formula  space group  case  functional  remark  metastable (2-/3-) triple acceptor level above the valence band [eV]
orthorhombic HfO2  Pca21  zirconium–vacancy complex (Zr_{Hf}–v_{Hf})  DFT-r2SCAN  Zr_Hf–v_Hf can rearrange into a lower defect  1.17